| formula | space group | functional | density [g/cm³] | ΔE vs. competing phases [meV per atom] | measured |
|---|---|---|---|---|---|
| NaSbS<sub>2</sub> | R-3m | r²SCAN | 3.79 | 63 | NaSbS2 (β, NaCl type, high-temperature modification, Fm-3m): density = 3.54 g/cm³ (directly measured, not X-ray density) |